Computed values

r2SCAN+rVV10//rev-vdW-DF2 run on MoI3 adsorbed on Mo(110) (remark: the same calculation in rev-vdW-DF2 missed its lab check on binding energies; a bond is so stretched that an adsorbate may be little more than its pieces; some starts fell apart, so it may be short-lived) finished: Gibbs adsorption energy within the harmonic approximation at 200 °C and 10 Pa = -5.79 eV, Gibbs adsorption energy within the harmonic approximation at 300 °C and 10 Pa = -5.49 eV, Gibbs adsorption energy within the harmonic approximation at 400 °C and 10 Pa = -5.20 eV
rev-vdW-DF2 run on MoH2Cp2 adsorbed on Si-terminated tetragonal MoSi2(112) (remark: this method missed its lab check on binding energies; some starts fell apart, so it may be short-lived) finished: Gibbs adsorption energy within the harmonic approximation at 200 °C and 10 Pa = 0.01 eV, Gibbs adsorption energy within the harmonic approximation at 300 °C and 10 Pa = 0.28 eV, Gibbs adsorption energy within the harmonic approximation at 400 °C and 10 Pa = 0.55 eV
r2SCAN+rVV10//rev-vdW-DF2 run on BCl3_ads on ruthenium (0001) (remark: the same calculation in rev-vdW-DF2 missed its lab check on binding energies) finished: Gibbs adsorption energy within the harmonic approximation at 200 °C and 10 Pa = -0.82 eV, Gibbs adsorption energy within the harmonic approximation at 300 °C and 10 Pa = -0.58 eV, Gibbs adsorption energy within the harmonic approximation at 400 °C and 10 Pa = -0.34 eV
r2SCAN+rVV10//rev-vdW-DF2 run on Zn(C2H5)Cl adsorbed on Ir(111) (remark: the same calculation in rev-vdW-DF2 missed its lab check on binding energies; a bond is so stretched that an adsorbate may be little more than its pieces; some starts fell apart, so it may be short-lived) finished: Gibbs adsorption energy within the harmonic approximation at 200 °C and 10 Pa = -0.76 eV, Gibbs adsorption energy within the harmonic approximation at 300 °C and 10 Pa = -0.53 eV, Gibbs adsorption energy within the harmonic approximation at 400 °C and 10 Pa = -0.29 eV